beta-strontium orthosilicate
functional: HSE06 hybrid DFT
mean interatomic distance between silicon and its 4 nearest neighbouring atoms: 1.634 Å

ordered Ge0.8Si0.2 (C2/m)
functional: r2SCAN meta-GGA
mean interatomic distance between silicon and its 4 nearest neighbouring atoms: 2.398 Å

ordered Mg2TiSi0.5Ge0.5N4 (Pm)
functional: HSE06 hybrid DFT
mean interatomic distance between silicon and its 4 nearest neighbouring atoms: 1.764 Å
mean interatomic distance between germanium and its 4 nearest neighbouring atoms: 1.862 Å

ordered SrPdSi1.5Ge1.5 (C2)
functional: r2SCAN meta-GGA
mean interatomic distance between silicon and its 4 nearest neighbouring atoms: 2.540 Å
mean interatomic distance between germanium and its 4 nearest neighbouring atoms: 2.580 Å

SnGePbSi5 (Cm)
functional: r2SCAN meta-GGA
mean interatomic distance between silicon and its 4 nearest neighbouring atoms: 2.462 Å
mean interatomic distance between lead and its 4 nearest neighbouring atoms: 2.649 Å

ordered SrMn2Si1.5Ge0.5 (Amm2)
functional: r2SCAN meta-GGA
mean interatomic distance between silicon and its 4 nearest neighbouring atoms: 2.546 Å

LaIr2SiGe (I212121)
functional: r2SCAN meta-GGA
mean interatomic distance between silicon and its 4 nearest neighbouring atoms: 2.461 Å